formula, space group, method, E_f [eV atom⁻¹]
cubic Pb2GaSbO6, "Fm-3m, cubic", r²SCAN, -1.53